First-principles data

Q: What does r2SCAN meta-GGA give for Zn2Si2As3P in No. 5?
A: The atomic volume is 20.8 A^3/atom.

Task: estimate the evGW0@r²SCAN result for Ba3ZrTi2O9 in No. 38 (biaxially strained by -1% in the (001) plane).
Answer: calculated lowest direct bandgap 4.003 eV

Task: estimate the HSE06 hybrid DFT result for BaMoS4 in No. 88 (biaxially strained by +0.8% in the (001) plane).
Answer: calculated band gap Eg 1.91 eV

Q: What does PET-OMAD-S (machine-learned potential) give for Cs2InSb in No. 11 (uniaxially strained by +1% along [010])?
A: The atomic volume is 46.8 A^3/atom.

Q: What does HSE03+SOC give for Hf3Ge2 in No. 127?
A: The density of electronic states g(E) within roughly 0.2 eV on either side of the Fermi level is 0.543 states/eV per atom.

Q: What does HSE06 hybrid DFT give for AgZnIn2 in No. 166 (biaxially strained by -1.2% in the (0001) plane)?
A: The atomic volume is 20.5 A^3/atom.

Q: What does DFT (PBEsol) give for FeNi8Au2 in C2/m (on the lattice of FeNi8Cu2)?
A: The density of electronic states g(E) within roughly 0.4 eV on either side of the Fermi level is 1.081 states/eV per atom, the spin polarization ratio near the Fermi energy is -46.94 % and the maximum local spin moment is 2.650 Bohr magnetons.

Q: What does DFT (PBEsol) give for post-aragonite CaCO3 in No. 59 (external pressure of 2 GPa) (remark: doubtful)?
A: The orientationally averaged effective hole mass (harmonic average) is 1.339 m_e.